DFT results

1. (010) InGaAlAs₃ surface (Imm2, no. 44), 4.2 Å film: DFT (LDA) E_vac − E_CBM 3.99 eV